DFT results

rev-vdW-DF2 run on HI* + O* → OH* + I* on NiAl (100), Al-terminated surface (remark: not checked against measurements) finished: reaction energy (each species adsorbed separately) = -1.99 eV
r2SCAN on r2SCAN+rVV10 geometries run on organosilicate glass (SiCOH) with CH2 as a quarter of its bridges (modelled as Si32C16O48H32), reaction Si-C + H2S → Si-SH + H-C of one molecule with one Si-C bond, at one 1.87 Å bond picked for a low transition state, with the attacked Si bonded to 2 O and 2 C, and the leaving C to 2 H and 2 Si at angles of 109°, 110° and 111° to the bond (remark: the same calculation in r2SCAN+rVV10 missed its lab check on reaction energies; the glass is a bond-switching model) finished: reaction energy (from the free gas and the empty glass, negative if favourable) = 0.62 eV
optB88-vdW//rev-vdW-DF2 run on surface reaction CH3CH2CH2CH_ads → CH3CH2CH2C_ads + H_ads on CoSi2(110), Co/Si termination (remark: not checked against measurements) finished: reaction energy (each species adsorbed separately) = 0.50 eV
r2SCAN+rVV10//rev-vdW-DF2 run on splitting of Hf(NH)F4* into HfF4* + NH* on the mixed hafnium/nitrogen-terminated HfN(100) surface (remark: this method puts whole depositions too far uphill) finished: reaction energy (each species adsorbed separately) = 2.03 eV
r2SCAN+rVV10 run on otherwise clean pseudomorphic Si0.5Ge0.5(001)-2×1 on Si (−2.0% in-plane strain), reaction Ge2H5* → GeH2* + GeH3* (decomposition of an adsorbed fragment; the group's GeH3 moves to a surface Si atom that is three or more bonds from its site, and its Ge atom bonds to a surface Ge atom that is two bonds from its site) at the two atoms of one dimer (Si-Ge2H5 and Si-H), lateral cell area of 2.36 nm² (remark: not checked against measurements; a bare dimer is flat rather than buckled in some state; one random arrangement of the alloy; the surface rearranged as it relaxed) finished: reaction energy (to the product, at the best site found) = -0.68 eV
rev-vdW-DF2//r2SCAN+rVV10 run on (0001)-oriented β-Si3N4 covered by NH2 and NH species at respective areal densities of 6.0 and 6.0 per nm², etch step (*N)2(*NH)Si(SH) + HF(g) + H2O(g) → (*N)2SiF(SH) + *NH2 + H2O(g) (HF breaking the Si-N back bond (to *NH), with H2O as the proton's relay), 1.50 nm² slab model (remark: not checked against measurements; other bonds change too) finished: reaction energy (from the separated reactants to the separated products, at the best site found) = 1.24 eV
r2SCAN+rVV10 run on (111) surface of germanium with every outermost atom terminated by a single hydrogen atom, etch step (*Ge)GeH2F → *GeF + GeH2(g) (GeH2 leaving), 1.25 nm² slab model (remark: this method missed its lab check on desorption) finished: reaction energy (to the separated products) = 2.40 eV
ωB97M-V//r2SCAN+rVV10 run on hydroxylated wurtzite ZnO(10-10), with 3.0 terminal OH, 3.0 bridging OH and 3.0 H2O per nm², reaction O-H* + BCl3 → O-BCl2* + HCl (first ligand exchange), 1.34 nm² cell (remark: not checked against measurements) finished: reaction energy (from the separated reactants to the separated products, at the best site found) = -1.45 eV
rev-vdW-DF2 on r2SCAN+rVV10 geometries run on amorphous Ta3N5, reaction Ta-N + HBr → Ta-Br + H-N of one molecule with one Ta-N bond, lowest found in a search over such bonds (remark: the same calculation in r2SCAN+rVV10 missed its lab check on reaction energies; a learned potential made the glass; the search is unsure in glasses with a metal; the attacked bond doesn't fully break) finished: reaction energy (from the free gas and the empty glass, negative if favourable) = -0.65 eV
r2SCAN+rVV10//rev-vdW-DF2 run on reaction Al(CH3CH(CH2)CH3)2(dmap)* → Al(CH3CH(CH2)CH3)2* + dmap* on Al/Cu-terminated θ-CuAl2(101), dmap: 1-dimethylamino-2-propoxide (remark: this method puts whole depositions too far uphill) finished: reaction energy (each species adsorbed separately) = 0.12 eV
r2SCAN+rVV10//rev-vdW-DF2 run on the reaction AlH(Me-amd)* → Al(Me-amd)* + H* on Al/Cu-terminated η2-CuAl(001) (axes b < c < a), Me-amd: N,N'-dimethylacetamidinate (remark: this method puts whole depositions too far uphill) finished: reaction energy (each species adsorbed separately) = 0.88 eV
r2SCAN+rVV10 run on Si(100)-(2×1), with one F on each dimer atom, etch step (*Si)2(*SiF)SnF + F2(g) → (*Si)(*SiF)SnF2 + *SiF (F2 breaking the Sn-Si back bond; Sn in place of the reacting Si atom), 1.18 nm² cell (remark: not checked against measurements) finished: reaction energy (from the separated reactants to the product) = -6.51 eV
rev-vdW-DF2 run on surface reaction PF(ads) → F(ads) + P(ads) on Rh(100) (remark: not checked against measurements) finished: reaction energy (each species adsorbed separately) = 0.43 eV
PBE0-D3(BJ) on r2SCAN+rVV10 geometries run on amorphous Ta2O5, reaction Ta-O + CH3OH → Ta-OCH3 + H-O of one molecule with one Ta-O bond, lowest found in a search over such bonds (remark: the same calculation in r2SCAN+rVV10 missed its lab check on reaction energies; a learned potential made the glass; the search is unsure in glasses with a metal; the attacked bond doesn't fully break) finished: reaction energy (from the free gas and the empty glass, negative if favourable) = -0.65 eV
r2SCAN+rVV10//rev-vdW-DF2 run on the reaction CH3Br* → CH3* + Br* on Mo/N-terminated β-Mo2N(001) (remark: not checked against measurements) finished: reaction energy (each species adsorbed separately) = -2.22 eV
RPBE//rev-vdW-DF2 run on breakdown of Co(CH2CHCH2)(CO)3 already adsorbed on cobalt (0001) into Co(CO)3* and CH2CHCH2* (remark: this method puts whole depositions too far uphill; a ligand is bound by another atom than usual) finished: reaction energy (each species adsorbed separately) = -0.43 eV
RPBE//rev-vdW-DF2 run on CH3OH(ads) → CH3(ads) + OH(ads) on EtCp-precovered Ir(211) (1.6 (EtCp) per nm²), lateral cell area: 1.82 nm² (remark: not checked against measurements) finished: reaction energy (each species adsorbed separately) = -1.04 eV
r2SCAN+rVV10 run on a-GeS2, reaction S-S + H2O → S-OH + H-S of one molecule with one S-S bond, lowest among the bonds of this kind examined (remark: this method missed its lab check on reaction energies; a learned potential made the glass) finished: reaction energy (from the free gas and the empty glass, negative if favourable) = 0.56 eV
rev-vdW-DF2//r2SCAN+rVV10 run on (111)-oriented bixbyite In2O3 with a clean surface, ligand transfer O* + TaF5 → O-TaF4* + F*, which hands F to a top In atom (originally bonded to 5 O), A = 1.78 nm² per surface cell (remark: not checked against measurements; the ligand ends on another atom) finished: reaction energy (from the separated reactants to the product) = -1.57 eV
r2SCAN+rVV10//rev-vdW-DF2 run on loss of one I atom from adsorbed SiFI3 to the surface, forming SiFI2* and I*, on Si-terminated Mo5Si3(110) (remark: not checked against measurements) finished: reaction energy (each species adsorbed separately) = -2.01 eV
rev-vdW-DF2 run on Al(CH3)3–F bond-breaking step Al(CH3)3F* → Al(CH3)3* + F* on Al-terminated D023-ZrAl3(110) (remark: this method puts whole depositions too far uphill) finished: reaction energy (each species adsorbed separately) = -0.26 eV
rev-vdW-DF2 run on loss of one Cl atom from adsorbed NiCl2 to the Ni(111) surface, leaving NiCl* and Cl* (remark: this method puts whole depositions too far uphill) finished: reaction energy (each species adsorbed separately) = 0.14 eV
PBE0-D3(BJ) on r2SCAN+rVV10 geometries run on a-SrTiO3, reaction Ti-O + HF → Ti-F + H-O of one molecule with one Ti-O bond, one representative 1.8 Å bond forming angles of 109°, 114° and 124° at O, with 4 O ligands on the attacked Ti and 1 Ti and 3 Sr on the leaving O (remark: the same calculation in r2SCAN+rVV10 missed its lab check on reaction energies; a learned potential made the glass; other bonds change too; the search is unsure in glasses with a metal; the molecule falls apart with no barrier; the attacked bond doesn't fully break) finished: reaction energy (from the free gas and the empty glass, negative if favourable) = -0.86 eV
rev-vdW-DF2 run on elementary step cyclo[CH(SiH3)CHCHCHCH]* → cyclo[CH(SiH2)CHCHCHCH]* + H* on tetragonal MoSi2(110) with mixed Mo/Si termination (remark: not checked against measurements) finished: reaction energy (each species adsorbed separately) = -0.11 eV